Calculated properties

ordered CaGe0.5Si0.5N2 (I-4, tetragonal), N-site vacancy by r2SCAN with HSE06 band edges (remark: further charges may be stable) → charge-state transition level (2+/3+) referenced to the VBM 0.76 eV, charge-state transition level (2+/3+) under the CBM 4.24 eV, charge-state transition level (+/2+) referenced to the VBM 0.99 eV, charge-state transition level (+/2+) under the CBM 4.02 eV, charge-state transition level (0/+) referenced to the VBM 3.14 eV, charge-state transition level (0/+) under the CBM 1.87 eV
NiRhP (P4/nmm, tetragonal), Cr at infinite dilution by DFT (r2SCAN) (remark: it replaces Rh; with a chemical potential of -1.05 eV for the replaced atom) → impurity solution energy relative to its pure element -0.08 eV
ordered Ge0.3125Si0.6875 (Cm, monoclinic), Si-site vacancy, site 2a at 1.0 0 0.5 by r2SCAN with HSE06 band edges → spectral width of the emission at room temperature (h⁺ capture, initial q = -1) 0.25 eV
GaAl2N3 (Cc, monoclinic), Al-site vacancy, site 4a at 0 0.25 0.5 by r2SCAN with HSE06 band edges → luminescence band width at room temperature for capture of an electron by the defect with charge -2 0.54 eV